Calculated properties

D022 Al3Hf(112) roughened by a half-monolayer strip of its own atoms between two straight steps, step spacing ≈ 11.1 Å, surface cell area 116 Å² by LAK + Boltzmann transport (remark: the same calculation in r2SCAN missed its lab check on pure metals) → diffuseness 1 - p of electron scattering (share of drift momentum lost, 0 if specular) 0.669, added resistivity times thickness per surface of a thick film (averaged over current directions) 17.70 μΩ cm nm, added resistivity times thickness per surface of a thick film (current along [11-1], parallel to the steps) 17.79 μΩ cm nm, added resistivity times thickness per surface of a thick film (current along [1-10], across the steps) 17.58 μΩ cm nm
reaction Ti(N(CH3)2)4* → Ti(N(CH3)2)3* + N(CH3)2* on Si-terminated C49-TiSi2(021) (axes a < c < b) by RPBE//rev-vdW-DF2 (remark: the reactant is unbound in this method, so this means little) → activation barrier from the adsorbed reactant 0.25 eV
Ru(0001), with a quarter layer of O in hcp hollows (2×2), C atom (bonded to 3 H and C; one of 2 alike) of intact adsorbed iPrOH, coverage 0.99 per nm² by r²SCAN ΔSCF on r²SCAN+rVV10 geometries (remark: not checked against measurements) → initial-state part of the C 1s shift (relative to C bonded to 3 H and C in gaseous iPrOH, after adding the adsorbate-free surface's work function) 1.22 eV
zincblende BP (F-43m, No. 216), N_P defect, electrically neutral, 1x10^20 defects/cc by r²SCAN + T-matrix and Boltzmann transport (remark: this method missed its lab check) → reduction of the lattice thermal conductivity at 300 K 23 %, added thermal resistivity at 300 K 0.63 m K/kW
α-quartz SiO2 (P3221), P on Si's site next to P on Si's site, charge +1, spin 1/2, about C1 symmetry, nucleus: O with 2 P at 1.50 to 1.93 Å, 1.93 Å from the atom with the most spin by HSE06 (remark: this charge is never the stable one) → principal ¹⁷O hyperfine value (smallest in size) -182 MHz, principal ¹⁷O hyperfine value (middle in size) -183 MHz, principal ¹⁷O hyperfine value (largest in size) -256 MHz, core-polarization part of the isotropic ¹⁷O hyperfine coupling 17.2 MHz
monoclinic HfO2 (P2_1/c, No. 14), Mo_i defect, overall spin moment 0 μB when the defect charge is +6, 1 μB when it is +5 by r2SCAN (remark: an unsure charge correction; one charge would lose its carrier to a band) → mass-weighted displacement ΔQ between the charge states (+6/+5) 2.03 amu^½ Å, largest displacement of an atom between the charge states (+6/+5) 0.10 Å
gas-phase ion-pair formation e⁻ + SrCp2 → SrCp⁺ + Cp⁻ + e⁻ by PBE0-D3(BJ)//ωB97X-D3(BJ) (remark: not checked against measurements) → thermochemical threshold energy at 0 K 6.84 eV
W2/Pt(111), most stable structure located, not reacted with the substrate by PBEsol (remark: the same calculation in r2SCAN+rVV10 missed its lab check) → binding energy per atom against isolated adatoms (positive if bound) -0.05 eV, energy to detach one atom as an isolated adatom -0.10 eV, energy per atom relative to the bulk metal 2.13 eV, binding energy per atom against free atoms (positive if bound) 7.01 eV
an O vacancy with added N near the interface of amorphous Al2O3 on amorphous InGaZnO4, 0.6 Å into the amorphous Al2O3 from interface 1 by HISS (remark: one site in one model; a metastable level in HSE06; the same calculation in HSE06 missed its lab check) → transition level above valence band of amorphous InGaZnO4 (0/-1) 2.19 eV
oxidative addition IrH(CO)3(g) + HCl(g) → IrH2Cl(CO)3(g) by transition-state theory with Eckart tunneling on PBE0-D3(BJ)//ωB97X-D3(BJ) (remark: the same calculation in ωB97M-V missed its lab check on rates; may be far slower at low pressure) → log10 of the rate constant in cm³ molecule⁻¹ s⁻¹ (100 °C, high-pressure limit) -17.9, log10 of the rate constant in cm³ molecule⁻¹ s⁻¹ (200 °C, high-pressure limit) -16.9, log10 of the rate constant in cm³ molecule⁻¹ s⁻¹ (300 °C, high-pressure limit) -16.3, log10 of the rate constant in cm³ molecule⁻¹ s⁻¹ (400 °C, high-pressure limit) -15.8
beta-Si3N4, Hg_Si defect, overall spin moment 2 μB when the defect charge is 0, 1 μB when it is -1 by HISS (remark: such barriers missed their lab check, and real ones can be far lower) → classical capture barrier from the configuration-coordinate curves (hole capture at charge -1) 0.21 eV, Marcus capture barrier (hole capture at charge -1) 0.09 eV
cyclo[CH2CH2CH2CH2CH] adsorbed on Si-terminated NbSi2(10-12) by rev-vdW-DF2 → net Bader charge on the adsorbate -0.65 e, work function change on adsorption (one adsorbate per 1.53 nm²) -0.48 eV, highest harmonic wavenumber of the adsorbate 3001 cm-1
free-standing (110) film of 10 cation layers cut from zinc blende (F-43m) ZnO, 4.5 x 4.5 x 4.5 Å reference cell for hkl, uncovered surfaces by r²SCAN+rVV10 (remark: not checked against measurements) → effective coordination number in cation layer 1 (counted from the surface, mean of both faces) 2.9, effective coordination number in cation layer 2 (counted from the surface, mean of both faces) 4.0, effective coordination number in cation layer 3 (counted from the surface, mean of both faces) 4.0, effective coordination number in cation layer 4 (counted from the surface, mean of both faces) 4.0, effective coordination number in cation layer 5 (counted from the surface, mean of both faces) 4.0
bixbyite In2O3 (Ia-3, No. 206), In-vacancy-assisted migration of In-site Sn, path: the lowest for long-range travel, charge -2 by HSE06 (remark: a rival form or path lies close; not checked against measurements) → lowest principal value of the saddle's elastic dipole less the ground state's orientation average (positive if it expands the crystal) -5.0 eV, middle principal value of the saddle's elastic dipole less the ground state's orientation average (positive if it expands the crystal) 3.7 eV, highest principal value of the saddle's elastic dipole less the ground state's orientation average (positive if it expands the crystal) 7.8 eV
bare Cu(111) slab, reaction RuO4 → RuO3* + O* at a full inhibitor layer of 1,3-dimethylimidazol-2-ylidene (bound by IMe → C5H7N2* + ½ H2; 3.4 per nm²), less one molecule per cell,, lateral cell area: 1.48 nm² by rev-vdW-DF2//r²SCAN+rVV10 (remark: not checked against measurements; the inhibitors move aside, over an unknown barrier) → transition-state energy (relative to the separated reactants) -2.35 eV, activation barrier (from the adsorbed state) 0.63 eV, shift of the transition-state energy by the inhibitor (inhibited less uninhibited surface, each at its best site) -0.56 eV, reaction energy (from the separated reactants to the adsorbed products) -2.56 eV
beta-Ga2O3, N_O defect, threefold-coordinated O site with two tetrahedral Ga neighbors, neutral charge state with 1 unpaired electron by PBEsol → on-site force constant of N (softest direction) 4.8 eV/Å², on-site force constant of N (intermediate direction) 23.7 eV/Å², on-site force constant of N (stiffest direction) 24.4 eV/Å²